Computed values

formula & space group & method & result \\
\hline
orthorhombic Cs2 In1 K1 Sb2 & Ibam, no. 72 & r2SCAN+rVV10 & In 5p PDOS per atom integrated over occupied states 1.9; Sb 5s PDOS per atom integrated over occupied states 1.7; normalized first moment of the occupied Sb 5s projected density of states about the VBM -8.04 eV; Sb 5p PDOS per atom integrated over occupied states 4.2; normalized first moment of the occupied Sb 5p projected density of states about the VBM -1.03 eV \\
triclinic Na$_{2}$Ni(C$_{5}$O$_{5}$)$_{2}$·6H$_{2}$O & P$\bar{1}$, no. 2 & r2SCAN+U+rVV10 & N$_{v}$ at 300 K 9e+19 cm⁻³; splitting between the top valence band and the next same-spin band 0.29 eV; E$_{VBM}$ − E$_{VBM}$(opposite spin) 0.04 eV \\
La2Rh2AuSi3 & Amm2 & r2SCAN meta-GGA & density of states at the Fermi level with spin-orbit coupling 0.51 per eV per atom \\
triclinic C$_{22}$H$_{15}$NOS & P$\bar{1}$, no. 2 & r2SCAN+rVV10 & effective mass of holes at 8° to the b-axis 8.2 m0; effective hole mass along a direction tilted 10° from the normal to the b–c plane 20 m0 \\